DFT results

1. Ba1 O8 Se2 Zn1 in R-3: r²SCAN nearest neighbours (Se–O) 1.65 Å, nearest neighbours (Zn–O) 2.09 Å, nearest neighbours (Ba–O) 2.94 Å
2. Ag3Zn3Ga2 in C2/m: r²SCAN volume 16.2 Å³/atom
3. CsIOF4 in Pnma: r²SCAN elastic constant (C44) 4.7 GPa, elastic constant (C55) 5.7 GPa, elastic constant (C66) 9.9 GPa
4. Ga2 Si1 Y2 in C2/m: r²SCAN bulk modulus 82 GPa
5. Ag1 Ge2 In3 Y3 in P-62m: r²SCAN plasma frequency 3.28 eV, rms Fermi velocity 4.79 ×10⁵ m/s, resistivity times mean free path 23.0 ×10⁻¹⁶ Ω m², lowest plasma frequency 3.11 eV, highest plasma frequency 3.37 eV, resistivity times mean free path along best axis 21.7 ×10⁻¹⁶ Ω m²
6. CaIrAl4 in Pmma, 193Ir Mössbauer spectrum: r²SCAN isomer shift against Ir metal (Ir) 0.87 mm/s
7. K1 Pb2 Rb1 Tl2 in P4mm: r²SCAN energy of formation -0.24 eV/atom
8. Ge5 Ir3 Tb2 in Ibam: r²SCAN colour CIELAB (L*) 71, colour CIELAB (a*) 0.00, colour CIELAB (b*) -1, colour CIELAB (C*) 1